one Al atom on free-standing pristine monolayer h-BN, at 2% biaxial tension, where it lands, in a periodic sheet of 72 atoms by r2SCAN+rVV10 -> highest filled level relative to the vacuum (on the atom's side) -3.21 eV, lowest empty level relative to the vacuum (on the atom's side) -2.42 eV
amorphous Ta2O5 with 4.7 OH per nm², reaction Hf(NMe2)4 → HfC8H24N4(H2)* (in which the surface's O-H bond parts, with what it took from the surface in brackets; Hf(NMe2)4 = tetrakis(dimethylamido)hafnium), 1.27 nm² cell, gas at 10 Pa by transition-state theory on HSE06-D3(BJ)//r2SCAN+rVV10 (remark: r2SCAN+rVV10 missed its lab check on sticking probabilities; no saddle was found; one patch of a glass that a learned potential made; the product can fall back, so it assumes a further step that takes 1 s; the slab has a lower form) -> log10 of the net rate per site in s⁻¹, ignoring competing reactions (150 °C) 4.1, log10 of the net rate per site in s⁻¹, ignoring competing reactions (250 °C) 4.1, log10 of the net rate per site in s⁻¹, ignoring competing reactions (350 °C) 4.0, log10 of the net rate per site in s⁻¹, ignoring competing reactions (450 °C) 1.4